Simulation summary

At the r2SCAN+D3(BJ) level, Al2MgSe4 (space group I-42m) shows a static dielectric constant κ of 7.4.